Computed values

Crystal, Symmetry, Theory, Result
In3Ni2Sr3, Cmcm, r2SCAN meta-GGA, average QTAIM charge of Sr 1.30 e; average QTAIM charge of Ni -0.89 e; average QTAIM charge of In -0.71 e
ZnAu2Mg2, Immm, r2SCAN meta-GGA, average QTAIM charge of Mg 1.59 e; average QTAIM charge of Au -1.67 e; average QTAIM charge of Zn 0.17 e